surface reaction HCOOH_ads → COOH_ads + H_ads on Mo(321) with 6.3 × 10¹⁴ cm⁻² of preadsorbed Br, in-plane cell area 1.11 nm² by harmonic transition-state theory on rev-vdW-DF2 (remark: this method missed its lab check on clean surfaces' barriers) => lg(k_fwd/s⁻¹) at 200 °C 9.2, lg(k_fwd/s⁻¹) at 300 °C 9.8, lg(k_fwd/s⁻¹) at 400 °C 10.2, log10 of the reverse rate coefficient in s⁻¹ per surface site at 300 °C, for unit coverages of the reacting species 3.9
Ni(CH2CHCH2)2* dissociation to Ni(CH2CHCH2)* + CH2CHCH2* on NiAl(100)-Al by harmonic transition-state theory on r²SCAN+rVV10//rev-vdW-DF2 (remark: the same calculation in rev-vdW-DF2 missed its lab check on barriers) => lg(k_fwd/s⁻¹) at 200 °C 13.0, lg(k_fwd/s⁻¹) at 300 °C 13.1, lg(k_fwd/s⁻¹) at 400 °C 13.1, log10 of the reverse rate coefficient in s⁻¹ per surface site at 300 °C, for unit coverages of the reacting species 3.2, log10 of the reactive sticking coefficient at 300 °C 0.0
CH3CH2I* → CH3CHI* + H* on Rh(111) precovered with 9.9 CO/nm², in-plane cell area 1.01 nm² by harmonic transition-state theory on optB88-vdW//rev-vdW-DF2 (remark: the same calculation in rev-vdW-DF2 missed its lab check on clean surfaces' barriers) => lg(k_fwd/s⁻¹) at 200 °C -1.5, lg(k_fwd/s⁻¹) at 300 °C 0.9, lg(k_fwd/s⁻¹) at 400 °C 2.5, log10(reaction probability per collision from the gas) at 300 °C, site blocking by the layer ignored -8.3
CH3OH* → CH2OH* + H* on Ru(10-15) precovered with 5.9 C2H5/nm², in-plane cell area 1.35 nm² by harmonic transition-state theory on RPBE//rev-vdW-DF2 (remark: the layer has a lower arrangement that the search missed; the barrier may be too high, as the path starts above the reactants' lowest state; the layer rearranges into a higher form than its reference, and a lower one may exist; the search may have missed a lower arrangement of the layer; the reactant is unbound in this method, so this means little) => lg(k_fwd/s⁻¹) at 200 °C -1.7, lg(k_fwd/s⁻¹) at 300 °C 0.7, lg(k_fwd/s⁻¹) at 400 °C 2.4
decomposition of surface-bound Ir(CH2CHCH2)(CO)3 to surface-bound Ir(CH2CHCH)(CO)3 and hydrogen adatom on Ir(100) by harmonic transition-state theory on RPBE//rev-vdW-DF2 (remark: it probably has a faster way to split) => lg(k_fwd/s⁻¹) at 200 °C 8.1, lg(k_fwd/s⁻¹) at 300 °C 9.0, lg(k_fwd/s⁻¹) at 400 °C 9.6, log10 of the reverse rate coefficient in s⁻¹ per surface site at 300 °C, for unit coverages of the reacting species 4.0, log10 of the reactive sticking coefficient at 300 °C 0.0
Si(CH3)2(CHCH2)* → Si(CH3)2* + CH2CH* on the Al/Cu-terminated η2-CuAl(001) surface, indexed with b < c < a by harmonic transition-state theory on r²SCAN+rVV10//rev-vdW-DF2 (remark: the same calculation in rev-vdW-DF2 missed its lab check on barriers) => lg(k_fwd/s⁻¹) at 200 °C -2.4, lg(k_fwd/s⁻¹) at 300 °C 0.7, lg(k_fwd/s⁻¹) at 400 °C 2.8, log10 of the reverse rate coefficient in s⁻¹ per surface site at 300 °C, for unit coverages of the reacting species 9.2
reaction CH2C(C)CH* → CH2CC* + CH* on Al-terminated RuAl(100) precovered with 1.9 tmm per nm², 1.07 nm² cell, tmm: trimethylenemethane by harmonic transition-state theory on r²SCAN+rVV10//rev-vdW-DF2 (remark: the same calculation in rev-vdW-DF2 missed its lab check on clean surfaces' barriers; the barrier may be far too high, as the path may not begin at the reactant's lowest pose) => lg(k_fwd/s⁻¹) at 200 °C 0.9, lg(k_fwd/s⁻¹) at 300 °C 3.1, log10 of the reverse rate coefficient in s⁻¹ per surface site at 300 °C, for unit coverages of the reacting species 2.7
reaction Zr(cyclo[CCHCHCHCH])(Cp)* → Zr(Cp)* + cyclo[CCHCHCHCH]* on Al-terminated D023-ZrAl3(110) by harmonic transition-state theory on RPBE//rev-vdW-DF2 (remark: an adsorbate's ring lies on the surface, and has nearly left its metal) => lg(k_fwd/s⁻¹) at 200 °C 5.2, lg(k_fwd/s⁻¹) at 300 °C 6.6, lg(k_fwd/s⁻¹) at 400 °C 7.6
the reaction HCl* → Cl* + H* on Si-terminated CoSi2(111) precovered with 9.9 Cl per nm², 1.12 nm² cell by harmonic transition-state theory on r²SCAN+rVV10//rev-vdW-DF2 (remark: the same calculation in rev-vdW-DF2 missed its lab check on clean surfaces' barriers; the surface itself rearranges; the layer rearranges into a lower form than its reference; the layer has a lower arrangement that the search missed; counts from the reactant's rearranged layer; may include a further rebuilding of the surface) => lg(k_fwd/s⁻¹) at 200 °C -0.4, lg(k_fwd/s⁻¹) at 300 °C 1.6, lg(k_fwd/s⁻¹) at 400 °C 3.0